Within r2SCAN+rVV10, the removal of one surface atom as SiCl3(g) on initially bare Si(100), with buckled dimers (p(2×2)), after adsorbing 13.5 Cl per nm² (1.18 nm² cell) (remark: not checked against measurements; a rebuilt layer, which a real surface needn't reach; an upper bound) is found to have a removal energy (at the easiest site found, with any ligands taken from the surface) of 2.33 eV.
Within LAK + Boltzmann transport with a constant mean free path, PdSb2 in Pa-3 (r2SCAN structure) (remark: not checked against measurements) is found to have a transverse orbital magnetoresistance Δρ/ρ (averaged over three axes, with field times mean free path at 100 T nm) of 3.7 %, a transverse orbital magnetoresistance Δρ/ρ (averaged over three axes, with field times mean free path at 1000 T nm) of 120 %, a longitudinal orbital magnetoresistance Δρ/ρ (averaged over three axes, with field times mean free path at 100 T nm) of 0.93 % and a longitudinal orbital magnetoresistance Δρ/ρ (averaged over three axes, with field times mean free path at 1000 T nm) of 10 %.
Within PBEsol on r2SCAN+rVV10 geometries, a shorted FeCAP made of (001)-oriented Pca21 Hf0.5Zr0.5O2 and (111)-oriented, titanium-terminated TiN electrodes (monodomain ordered-alloy film 8 cation layers thick, rock-salt TiN strained into registry with it, atomically sharp interfaces, cubic fluorite taken as zero polarization, N added to the top interface at 1/2 per outermost cation, Pup state (toward the top electrode)) (remark: not checked against measurements; a band edge is near the Fermi level in r2SCAN+rVV10, so carriers may spill into the film; the reference film became distorted at an interface) is found to have a shift of the top interface's electron barrier from the stoichiometric interface's of -0.15 eV.
Within PBE0-D3(BJ), the gas-phase reaction RhHI2 → RhI + HI (remark: a ground state's spin is unsure) is found to have a magnitude of the transition state's imaginary frequency of 598 cm-1, a Rh-H distance in the transition state (breaking bond) of 2.478 Å, a Rh-I distance in the transition state (breaking bond) of 2.575 Å and a I-H distance in the transition state (forming bond) of 1.644 Å.
the reaction MoNF2* → MoF2* + N* on Mo/N-terminated β-Mo2N(001) was studied in rev-vdW-DF2 (remark: this method missed its lab check; the saddle has no imaginary mode on a rigid slab; the barrier may be too low, as DFT didn't follow the whole path), where its activation barrier from the adsorbed reactant equals 1.19 eV.
Within ωB97M-V//ωB97X-D3(BJ), the gas-phase dissociative ionization e⁻ + Hf(CH2SiMe3)Cl3 → Hf(CH2SiMe3)Cl2 + Cl⁺ + 2 e⁻ (remark: not checked against measurements) is found to have a thermochemical threshold energy at 0 K of 18.39 eV.
Within RPA+rSE@PBEsol//r2SCAN+rVV10, AlMe2Cl adsorbed on amorphous SiO2 with 2.1 OSiMe3 and 2.1 OH per nm² (non-dissociative adsorption, θ = 0.69 nm⁻²) (remark: not checked against measurements; distant slab atoms move, so it may depend on the cell's size; one small patch, and a learned potential made the glass; counts from the monomer, though the vapour can be largely dimers; the surface is metastable, as it has a lower form) is found to have an adsorption energy (negative if bound) of -1.31 eV.
Within r2SCAN on r2SCAN+rVV10 geometries, a surface Ta atom (bonded to 5 N, and to Cl of the adsorbate; level with the adsorbate-free surface's top heavy atom) beside reacted Cl2 (split into 2 × Cl (on Ta)) on clean cubic TaN(100) in a distorted geometry (adsorbed at an areal density of 0.65/nm²) (remark: the thin slab distorts; the surface is metastable, as it has a lower form; other products may be lower) is found to have a Bader charge of Ta (ground state) of 2.21 e and a Bader charge of Ta (with the core hole, counting its charge) of 1.76 e.
the reaction Cu(dmap)2* → Cu(CH3N(CH3)CH2C(CH3)O)(dmap)* + H* on Al-terminated θ-CuAl2(001) precovered with 21.9 Cu per nm² (1.83 nm² cell, dmap: 1-dimethylamino-2-propoxide) was studied in harmonic transition-state theory on optB88-vdW//rev-vdW-DF2 (remark: the same calculation in rev-vdW-DF2 missed its lab check on clean surfaces' barriers; the layer has a lower arrangement that the search missed; the barrier may be far too high, as the path may not begin at the reactant's lowest pose; the surface itself rearranges; the layer rearranges into a lower form than its reference; the layer is metastable; may be too fast, as any rise to the separated fragments isn't counted), where its log10 of the reaction probability per collision from the gas (300 °C) equals 0.0.
Within r2SCAN on HSE06 geometries, interstitial Li in monoclinic HfO2 in P21/c (charge 0, spin 1/2, about C1 symmetry, nucleus: O with 4 Hf at 2.13 to 2.25 Å, 3.82 Å from the atom with the most spin) (remark: this charge is never the stable one) is found to have a quadrupole coupling eQVzz/h of ¹⁷O of -0.72 MHz and a net spin on the atom (in its Voronoi cell) of 0.045 electrons.
Within RPBE//rev-vdW-DF2, the reaction CH2C(CH)C(CH2)CH2* → CH2C(CH2)C(CH)CH* + H* on Ru/Si-terminated CsCl-type RuSi(110) (remark: not checked against measurements; the surface itself rearranges) is found to have a reaction energy (each species adsorbed separately) of 0.01 eV.
the intermediate in the aqueous cleavage of the Si-O bond of Si(OH)-O at a corner of the cage Si4O6, whose other corners bear H (a cluster model of SiO2) by OH⁻ (3 further explicit waters, etchant at 1 mol/L, associative path; at this point: adduct) was studied in ωB97M-V/SMD//B3LYP-D4, where its Si-O Wiberg bond order (bond to the leaving group) equals 0.59, its intrinsic atomic orbital charge on the central Si equals 1.84 e and its intrinsic atomic orbital charge on the leaving O equals -1.01 e.
The reaction CoCp(CO)2 → C7H4CoO2* + H* (by C-H scission; CoCp(CO)2 = dicarbonyl(cyclopentadienyl)cobalt) on bare Ru(0001) (1.01 nm² cell) was studied in RPBE//r2SCAN+rVV10 (remark: r2SCAN+rVV10 missed its lab check on barriers; a lower path may exist), where its activation barrier (from the adsorbed state) equals 0.86 eV and its transition-state energy (relative to the separated reactants) equals -0.43 eV.
Within ωB97X-D3(BJ), the transition state of the gas-phase reaction HfCpCl3 + Si(OOH)(OSiH3)3 → Hf(OOSi(OSiH3)3)Cl3 + CpH (singlet path; second reactant: a molecular model of a hydroperoxide; surface modeled: silica) (remark: another of the model's groups binds in the highest saddle, which may lie too low) is found to have a magnitude of the imaginary frequency of 1107 cm-1, a Hf-O distance (additional bond between the two reactants) of 2.24 Å, a Hf-O Mayer bond order (additional bond between the two reactants) of 0.29 and a total Hirshfeld charge on the first reactant's atoms of -0.05 e.
Within transition-state theory on ωB97M(2)//PBE0-D3(BJ), the gas-phase reaction In(NiPr2)3 → InH(NiPr2)2 + iPrN=CMe2 (remark: not checked against measurements) is found to have a log10 of the high-pressure rate constant in s⁻¹ (200 °C) of -2.1, a log10 of the high-pressure rate constant in s⁻¹ (300 °C) of 0.6 and a log10 of the high-pressure rate constant in s⁻¹ (400 °C) of 2.5.
Within r2SCAN+rVV10, the reaction [C4H9S]* + Hf(NMe2)4 → NMe2* + [C4H9S]Hf(NMe2)3 (Hf(NMe2)4 = tetrakis(dimethylamido)hafnium) at a full inhibitor layer of butanethiol (bound by BuSH + OH* → C4H9S* + H2O; 5.2 per nm²) on a-InGaZnO4 with a surface OH coverage of 6.9 per nm² (1.16 nm² supercell) (remark: not checked against measurements; one patch of a glass that a learned potential made; the separated products may be too high; the slab has a lower form) is found to have a reaction energy (from the separated reactants to the separated products) of 1.03 eV.
An H on metal at an O vacancy holding one H (charge -1; with two electrons trapped on metals) in amorphous InGaO_x (In/Ga = 1/2) was studied in HSE06 on r2SCAN geometries (remark: such values missed their lab check, which had only other elements; a learned potential made the glass; some sites may ionize in a larger cell; most sites are probably less stable than at charge +1), where its size of the quadrupole coupling C_Q of ²H (mean over 5 sites) equals 0.071 MHz, its size of the quadrupole coupling C_Q of ²H (lowest of 5 sites) equals 0.045 MHz, its size of the quadrupole coupling C_Q of ²H (highest of 5 sites) equals 0.086 MHz and its scatter (1σ) of the size of the quadrupole coupling C_Q of ²H (over 5 sites) equals 0.020 MHz.
Within harmonic transition-state theory on rev-vdW-DF2, the dissociation of adsorbed MoO(OH)Cl2 into adsorbed MoO2Cl2 and H on Mo(110) (remark: this method missed its lab check on barriers) is found to have a log10 of the forward rate constant in s⁻¹ (200 °C) of 9.3, a log10 of the forward rate constant in s⁻¹ (300 °C) of 10.0, a log10 of the forward rate constant in s⁻¹ (400 °C) of 10.5 and a log10 of the backward rate constant in s⁻¹ (300 °C, per site at unit coverages) of 0.1.
The reaction Ru(tmm)(CO)3 → Ru(tmm)(CO)2* + CO (Ru(tmm)(CO)3 = tricarbonyl(trimethylenemethane)ruthenium) at a full inhibitor layer of acetic acid (bound by AcOH + OH* → C2H3O2* + H2O; 3.9 per nm²) on a-Ta2O5 with a surface OH coverage of 4.7 per nm² (in-plane cell area 1.27 nm², pressure of the gas 10 Pa) was studied in transition-state theory on rev-vdW-DF2//r2SCAN+rVV10 (remark: not checked against measurements; an unconfirmed saddle; one patch of a glass that a learned potential made; the reference layer relaxed to a lower form; the separated products may be too high; the slab has a lower form; with estimated vibrations), where its log10 of the net rate per site in s⁻¹, ignoring competing reactions (150 °C) equals -15.0, its log10 of the net rate per site in s⁻¹, ignoring competing reactions (250 °C) equals -12.3 and its log10 of the net rate per site in s⁻¹, ignoring competing reactions (350 °C) equals -10.3.
Within r2SCAN+rVV10, a T-phase (P42/nmc) Hf0.5Zr0.5O2 (100) film with 8 layers of metal ions and vacuum on both sides (alternating Hf/Zr planes, 2 F substituting for each of 3 O per 37 Å² per side, indexed to a 3.6 × 3.6 × 5.2 Å cell) (remark: not checked against measurements; it may have no barrier to the lower form; only metastable) is found to have a mean bond length of F bound to 1 cation (at the face with the lower vacuum level) of 1.89 Å, a mean Bader charge of F bound to 1 cation (at the face with the lower vacuum level) of -0.66 e, a mean bond length of F bound to 2 cations (at the face with the lower vacuum level) of 2.18 Å, a mean Bader charge of F bound to 2 cations (at the face with the lower vacuum level) of -0.76 e, a mean bond length of F bound to 3 cations (at the face with the lower vacuum level) of 2.21 Å and a mean Bader charge of F bound to 3 cations (at the face with the lower vacuum level) of -0.76 e.
Mo-site P at the symmetric tilt grain boundary with (112) boundary plane and [1-10] tilt axis in C11b MoSi2 (segregation site: most compressed Mo, boundary area per solute atom = 0.82 nm²) was studied in r2SCAN (remark: not checked against measurements; the solute relaxes over 1 Å off that site), where its segregation energy from a substitutional site in bulk MoSi2 (negative if bound) equals -2.07 eV.
a single Mo adatom at a close-packed step of W(110) was studied in transition-state theory on r2SCAN+rVV10 (remark: this method missed its lab check on barriers; the slab's magnetism may be an artefact), where its rate per path of descending the step by a hop (25 °C) equals 2.5e-22 s⁻¹, its rate per path of descending the step by a hop (100 °C) equals 1.7e-15 s⁻¹, its rate per path of descending the step by a hop (250 °C) equals 1e-07 s⁻¹ and its rate per path of descending the step by a hop (400 °C) equals 0.0022 s⁻¹.
Within PBEsol + transition-state theory with r2SCAN vibrations, vanadium disilicide (VSi2) in P6222, hexagonal (V-rich by 0.2 at.%) (remark: the same calculation in r2SCAN missed its lab check on diffusion in compounds; leaves out a mechanism that could be faster; a lower path may exist) is found to have a Arrhenius activation energy at 300 °C of the net-transport (not tracer) diffusivity of V (along c) of 5.51 eV, a log10 of the net-transport (not tracer) diffusivity of V in cm²/s at 100 °C (along c) of -74.9, a log10 of the net-transport (not tracer) diffusivity of V in cm²/s at 300 °C (along c) of -48.9 and a log10 of the net-transport (not tracer) diffusivity of V in cm²/s at 400 °C (along c) of -41.7.
A gold interstitial (Au_i) in β-silicon nitride (charge -2, spin 1/2, about Cs symmetry, nucleus: Si with 5 N at 1.73 to 2.05 Å, 3.58 Å from the atom with the most spin) was studied in PBEsol on HSE06 geometries (remark: this charge is never the stable one), where its net spin on the atom (in its Voronoi cell) equals 0.015 electrons.
the Si–Si oxidation reaction between the HO2⁻ anion and the SiH(SiH3)(OH)–SiH3 molecular cluster model of silicon in water (microsolvated by 3 additional H2O, c(etchant) = 1 mol/L, oxidation in multiple steps) was studied in r2SCAN-D4/SMD//B3LYP-D4 (remark: this method missed its lab check; the change with temperature is unreliable), where its log10 of the Eyring rate per bond in s⁻¹ (80 °C, 1 mol/L of etchant) equals 7.8.
Within rev-vdW-DF2 on r2SCAN+rVV10 geometries, the reaction B-O + NH3 → B-NH2 + H-O of one molecule with one B-O bond in BSG (Si30B8O72, B:Si = 4:15) (attack on B in one BO3 unit, breaking a representative 1.36 Å bond to the O that bridges 1 B and 1 Si at 145°) (remark: barely checked against measurements; the glass is a bond-switching model; other bonds change too; probably about 0.2 eV too low, to judge by coupled cluster on molecules; includes the molecule's move from another atom, where it may react more easily) is found to have an activation barrier (from the molecule's lowest state beside the bond) of 1.79 eV.
Within r2SCAN+rVV10, a free-standing (010) film of 5 cation layers cut from antipolar orthorhombic (Pbca) ZrO2 (indexed on a 10.1 × 5.3 × 5.1 Å cell, bare) (remark: this method missed its lab check) is found to have a change from the bulk in the spacing between cation layers 1 and 2 (counted from the surface, mean of both faces) of -4.1 % and a change from the bulk in the spacing between cation layers 2 and 3 (counted from the surface, mean of both faces) of 0.7 %.
Within r2SCAN+rVV10//rev-vdW-DF2, Ti(CH3)* + H* → Ti* + CH4* on Al3Ti (110), Al-terminated surface (remark: this method puts whole depositions too far uphill) is found to have a reaction energy (each species adsorbed separately) of 0.15 eV.
Within r2SCAN, Ni-doped Σ9 (221)[1-10] symmetric tilt grain boundary of fcc Rh (segregation site: most compressed Rh, boundary area per solute atom = 0.87 nm²) (remark: this method missed its lab check) is found to have a segregation energy from a substitutional site in bulk Rh (negative if bound) of -0.10 eV.
diffusion of the Rh self-interstitial along the coincidence interface of RhAl(110) with O-terminated α-quartz SiO2(0001) (10:6 supercell match, relative rotation 0°, with the strain (0.9% and -1.1%) applied to SiO2) was studied in RPBE (remark: the same calculation in r2SCAN missed its lab check; an idealized interface; metastable, as the host can rebuild around the defect; not relaxed in its magnetic state), where its segregation energy from the same defect in bulk RhAl (negative if bound) equals -5.50 eV.
Within HSE06 (relaxed in HSE06), F on O's site in amorphous In-Ga-Zn oxide (In:Ga:Zn = 2:2:1) (at an O site originally bonded to Ga at 1.93 Å, In at 2.09 Å, Zn at 2.15 Å, In at 2.15 Å) (remark: a learned potential made the glass; not checked against measurements; one site in one model; includes a lasting rearrangement of the glass) is found to have a transition level below conduction band (+1/-1) of -0.62 eV.
the aqueous species Ru(C2H6O2)(H2O)4³⁺ (octahedral, doublet, ligand bound by 2 alcohol OH, protonated at coordinated alcohol O ×2; ligand, in any protonation state: ethylene glycol) was studied in B3LYP-D4/C-PCM with no outer waters, where its O-H bond length of the most positive H equals 0.975 Å, its zero-point energy equals 507.1 kJ/mol and its coordination number of Ru equals 6.